Calculated properties

## α-cristobalite SiO2(101) with 4.9 single silanols per nm², reaction O-Ru(C5H5)* + O3 → O-Ru(C5H5O3)* (oxidant's insertion; following O-H* + RuCp2 → O-Ru(C5H5)* + CpH; the grafted Ru is bonded to one O and one OH of the surface), 1.63 nm² cell
r2SCAN+rVV10 results
remark: not checked against measurements; a barrierless path may exist; a spin crossing wasn't calculated; its electronic state is in doubt; one determinant describes ozone poorly; the surface has already gained unpaired spins
activation energy with respect to the adsorbed reactant: 0.77 eV

## Si(111):H with one H per top Si, etch step Br2(g) → Br (on a further H) + Br (on a further Si), with the surface's Si-Si and Si-H parted, which frees HBr, with the surface's Si-H formed (the first reaction of Br2 near the Si-Si back bond of (*Si)2SiBr2; once the site has reacted with 1 HBr), cell area 1.15 nm²
HSE06-D3(BJ)//r2SCAN+rVV10 results
remark: r2SCAN+rVV10 missed its lab check on barriers; another bond may react more easily
reaction barrier with respect to the adsorbed reactant: 0.95 eV
transition-state energy vs. reactants at infinite separation: 0.49 eV
E_b,rev: 0.67 eV
E_a,overall (largest rise from any state to a later one): 0.95 eV

## Ge(111), with one H on each top Ge atom, etch step (*Ge)3Ge(OH) + H2O(g) + H2O(g) → (*Ge)2Ge(OH)2 + *GeH + H2O(g) (H2O breaking the Ge-Ge back bond, with a second H2O as the proton's relay), 1.25 nm² cell
r2SCAN+rVV10 results
remark: this method missed its lab check on barriers
reaction barrier measured from the adsorbed initial state: 2.62 eV
relative TS energy (separated reactants = 0): 1.69 eV
E_a,rev (from adsorbed products): 1.34 eV